Simulation summary

orthorhombic NbRuAu intermetallic (Pmma)
functional: DFT-r2SCAN
cell volume per atom: 16.4 A^3/atom